First-principles data

## a free-standing (100) film of 8 cation layers cut from tetragonal (P42/nmc) HfO2, indexed on a 3.6 × 3.6 × 5.2 Å cell, with 3 × (O added as a peroxide) on each face per 37 Å² cell
r2SCAN+rVV10 results
remark: not checked against measurements; it may have no barrier to the lower form; only metastable
surface energy per unit area (mean of both faces, relative to the crystal and free O2 at 0 K): 2.44 J m-2
relative energy ΔE taking the bulk m-phase (P21/c) and isolated O$_2$ at 0 K as zero: 826.8 meV per cation
E$_{rel}$ with respect to the lowest minimum located for this film: 83 meV per cation
vacuum-level difference ΔE$_{vac}$ between the two sides (absolute value): 0.40 eV